cubic LaK3I6 (space group #225) | HSE06@PBE | theoretical smallest direct gap 4.035 eV
orthorhombic MoW3S4Se4 (space group #25), +1% biaxial strain in the (010) plane | PBE+D3(BJ) | theoretical smallest direct gap 0.948 eV